Computed values

| Crystal | Symmetry | Case | Theory | Remark | Result |
|---|---|---|---|---|---|
| uncovered, distorted (100) face of TaN in its cubic phase | - | N atom (in C2H6N; bonded to 2 C, and to Ta of the surface) of reacted SiMe3(NMe2) (split into C3H9Si (on N) and C2H6N (on Ta)), surface coverage 0.65 nm⁻² | PBEsol ΔSCF on r2SCAN+rVV10 geometries | its lab check passed, but had no case like this; the thin slab distorts; the surface is metastable, as it has a lower form; the slab is probably too thin, so it may be 0.4 eV off; other products may be lower | N 1s core-level binding energy (CLBE, Fermi-level reference, aligned to one measured peak) 398.21 eV; binding energy offset of the nitrogen 1s photoemission peak from the substrate's own peak -0.43 eV |
| a-Al₂O₃ (7.2 OH/nm²) | - | MoO2Cl2 adsorbed on a full inhibitor layer of CF3COOH (bound by CF3COOH + OH* → C2O2F3* + H2O; 3.6 per nm²), 1.11 nm² slab cell, gas phase at 10 Pa | transition-state theory on r2SCAN+rVV10 | not checked against measurements; one patch of a glass that a learned potential made; the slab has a lower form; with estimated vibrations | log10 of the fractional coverage of physisorbed or chemisorbed intact molecules in equilibrium with the gas at 400 °C, not counting reactions -7.8 |
| RuAl | Pm3̄m, cubic | free-standing wire, 0.48 nm across and running along [100],, 4-atom Al₂Ru₂ repeat unit | DFT (r2SCAN) | not checked against measurements | energy per atom relative to the bulk crystal at 0 K 1.927 eV per atom; surface excess energy based on nominal area at 0 K 2.77 J/m² |
| YNiSn | Pnma, orthorhombic | crystal structure from r2SCAN, cell edges b, a, c in order of increasing length | PBEsol + Boltzmann transport with a constant mean free path | the same calculation in r2SCAN missed its lab check; so anisotropic that a polycrystal's value can lie far from the mean | ordinary low-field Hall coefficient RH for B ∥ a at 295 K (negative for electrons) 5.17 ×10⁻¹⁰ m³/C; low-field Hall coefficient R0 for H ∥ b at T = 295 K -0.433 ×10⁻¹⁰ m³/C; normal Hall coefficient at 295 K in a weak magnetic field parallel to c (negative for n-type conduction) 2.85 ×10⁻¹⁰ m³/C; ordinary Hall effect (OHE) coefficient averaged over orientations at 295 K (weak field, negative for electrons) 2.53 ×10⁻¹⁰ m³/C |